Computed values

## Ti5CN4 (space group #12)
DFT-r2SCAN results
lattice parameter a: 9.989 angstrom
lattice parameter b: 3.009 angstrom
lattice constant c: 7.378 angstrom
density: 5.290 g/cm3
average nearest-neighbor distance: 2.109 angstrom
conventional-cell β: 119.5 degrees